Computed values

- α-quartz germanium oxide, nitrogen on the oxygen site neighboring phosphorus on the germanium site, charge 0, atom: N with 1 P at 1.54 Å and 1 Ge at 1.76 Å, part of the defect: PBEsol ΔSCF on r2SCAN geometries (remark: such values missed their lab check) N 1s XPS chemical shift vs. N on the O site (q = -1) 1.28 eV
- SiO2 on Si(001), O atom (bonded to 2 Si at 1.59 to 1.65 Å with an angle of 168°; 3.1 Å from the defect's centre; 1.0 Å into the Si from the interface) at a Si dangling bond (backed by three Si, a model of the Pb1 centre) with added O (charge +1; 0.8 Å into the Si from the interface) in a stack: HSE06 ΔSCF (remark: atoms' shifts narrowly missed their lab check; one small model of the interface; the defect has rebonded away from its first site; includes this model's interface dipole) O 1s binding energy shift relative to the average inside the defect-free amorphous SiO2 -0.85 eV
- elementary step CH3CH(CH3)NCCH3* → CH3C(CH3)NCCH3* + H* on the Al/Cu-terminated θ-CuAl2(101) surface: RPBE//rev-vdW-DF2 (remark: not checked against measurements) reaction energy for separately adsorbed reactants and products 0.77 eV
- Si2N2O (space group Cmc21), C migration by the interstitial mechanism, path: the lowest for long-range travel, charge 0: GGA-PBEsol (remark: not checked against measurements) migration barrier 3.43 eV
- α-cristobalite SiO2(101) with 4.9 single silanols per nm², band of the bend of OH bonded to Si (mixed with the Si-O stretch of OH bonded to Si; one mode per cell) at the reacting site after the step O-HfBr3* + H2S → O-HfBr2(SH)* + HBr (earlier: HfBr4 binds at O-H and loses Br as HBr), 1.6 nm² cell: rev-vdW-DF2 (remark: not checked against measurements; the product may have lower forms) IR intensity per cell with the field normal to the surface 23 km/mol
- half-monolayer (2×1) phase of O in triply coordinated sites on Mo(110), Si atom (in C8H21N2Si; bonded to H and 2 N, and to O of the surface) of reacted SiH2(NHtBu)2 (split into C8H21N2Si (on O) and H (on Mo)), surface coverage 0.55 nm⁻²: r2SCAN ΔSCF on r2SCAN+rVV10 geometries (remark: its lab check passed, but had no case like this; other products may be lower) BE(Si 2p3/2) relative to the Fermi edge with single-line experimental calibration 101.75 eV
- amorphous In-Ga-Zn-O (In:Ga:Zn = 2:1:2), O atom (bonded to 2 In, 1 Ga and 1 Zn; 3.55 Å from the defect) at interstitial H (charge -1; as a hydroxyl; nearest metals Ga at 2.3 Å, Ga at 2.5 Å, Ga at 2.6 Å, Zn at 2.6 Å and In at 2.6 Å): HSE06 on r2SCAN geometries (remark: such values missed their lab check; a learned potential made the glass; metals trap two of the electrons, and in HSE06 such forms are almost never as stable as charge +1; includes a lasting rearrangement of the glass) ¹⁷O QCC (C_Q) 2.09 MHz
- deprotonation of [Au(HSO4)(H2O)3]²⁺ in water to give [Au(SO4)(H2O)3]⁺ and H⁺, ligand, in any protonation state: sulfate: PBE0-D3(BJ)/SMD//B3LYP-D4 with 12 explicit outer waters (remark: the same calculation in ωB97M-V/SMD missed its lab check; the method's mean absolute error on like measurements is 2.2 log units) dissociation constant (pKa, 25 °C) -9.5